First-principles data

Compound  Space group  Functional  Atomic volume [Å³/atom]
Ni<sub>2</sub>S<sub>3</sub>O<sub>12</sub>  R-3  r2SCAN+U  12.3